First-principles data

DFT-r2SCAN run on ScAl (Pm-3m), Pd on Al's site, rich limits set by the pure elements or spontaneous vacancies, ignoring other compounds (remark: not checked against measurements) finished: defect formation energy of dissolved Pd, Sc-rich chemical potentials, bulk Pd reference = -1.61 eV, defect formation energy of dissolved Pd, Al-rich chemical potentials, bulk Pd reference = -0.63 eV